First-principles data

HSEsol predicts that Pb₃Zr₂TiO₉ (space group Pm) (+2% biaxial strain in the (001) plane, other dimensions held) has a computed band gap of 3.7 eV.
optB86b-vdW gives hexagonal diamond Si (space group P63/mmc) a lowest optical phonon at the zone centre (negative if imaginary) of 98.33 cm⁻¹.
PW91 predicts that β-Ge₃N₄ (+2.4% biaxial strain in the (0001) plane) has a computed smallest direct gap of 1.413 eV.
PBE predicts that wurtzite GaSb (space group P6₃mc) has a bulk modulus of 45 GPa. Measurements on GaSb (F-43m) find a bulk modulus of 55 GPa (crystalline).